First-principles data

Compound; Space group; Case; Theory; Remark; Result
Hf3Zr6Ti3Fe2Se4; P31m; at 1.5 GPa; r2SCAN; -; electronic DOS in a window of about ±0.4 eV centered on the Fermi energy 0.715 states/eV per atom
Ni2TeSe3; Pm; -; LDA; -; electronic DOS in a window of about ±0.4 eV centered on the Fermi energy 0.508 states/eV per atom
AgNiF4; P21/c; parallel (FM) spin order; PBEsol+U; -; "electronic DOS in a window of about ±0.4 eV centered on the Fermi energy 0.332 states/eV per atom; spin polarization P close to the Fermi level 18.65 %; maximum spin magnetic moment on a single atom 1.837 μB"
Mg8Ag6AlIn; I4/mmm; -; TM; -; electronic DOS in a window of about ±0.4 eV centered on the Fermi energy 0.302 states/eV per atom
Ta2W9Mo; P-3m1; -1.6% biaxial strain in the (11-20) plane; PBEsol; -; "electronic DOS in a window of about ±0.4 eV centered on the Fermi energy 0.399 states/eV per atom; E(ε) − E(0) 13.76 meV per atom; avg. in-plane stress (+ = tension) -8.946 GPa"
Co5Pd2; Immm; antiferromagnetic order between adjacent (110) planes; r2SCAN; -; "electronic DOS in a window of about ±0.4 eV centered on the Fermi energy 0.970 states/eV per atom; maximum spin magnetic moment on a single atom 1.910 μB"
Mn5Ni6Al; Immm; -; PBEsol; -; "electronic DOS in a window of about ±0.4 eV centered on the Fermi energy 0.789 states/eV per atom; spin polarization P close to the Fermi level -35.42 %; maximum spin magnetic moment on a single atom 3.402 μB"
V5S4Se6; P3m1; -; LDA; -; electronic DOS in a window of about ±0.4 eV centered on the Fermi energy 0.671 states/eV per atom
In8Se3; R-3m; in the Bi8Se3 lattice; LDA; -; electronic DOS in a window of about ±0.4 eV centered on the Fermi energy 0.455 states/eV per atom
La2CoPtGa4Al8; I4/mmm; -; r2SCAN; -; electronic DOS in a window of about ±0.4 eV centered on the Fermi energy 0.259 states/eV per atom
Ti5Co2; C2/c; under uniaxial strain of -2% in the [010] direction; HSE12s; doubtful: the average over energy may be far from the value at the Fermi level itself, and can even change the other way; electronic DOS in a window of about ±0.4 eV centered on the Fermi energy 0.496 states/eV per atom
ScRhSn; Pnma; -; HSE06; -; electronic DOS in a window of about ±0.4 eV centered on the Fermi energy 0.303 states/eV per atom
Ag12Al5Sn; P-62m; -; LDA; -; electronic DOS in a window of about ±0.4 eV centered on the Fermi energy 0.300 states/eV per atom
Cr3PtAu4; P2/m; under uniaxial strain of -1.2% in the [100] direction; r2SCAN; -; "electronic DOS in a window of about ±0.4 eV centered on the Fermi energy 0.523 states/eV per atom; maximum spin magnetic moment on a single atom 3.814 μB; E(ε) − E(0) 1.988 meV per atom; tension-positive uniaxial stress -2.777 GPa"
Ba3La6Fe2Co; P-31m; -; HSE06; -; electronic DOS in a window of about ±0.4 eV centered on the Fermi energy 0.870 states/eV per atom
HfRhPb; Pnma; under uniaxial strain of -0.75% in the [100] direction; r2SCAN; -; "electronic DOS in a window of about ±0.4 eV centered on the Fermi energy 0.529 states/eV per atom; E(ε) − E(0) 0.332 meV per atom; tension-positive uniaxial stress -0.568 GPa"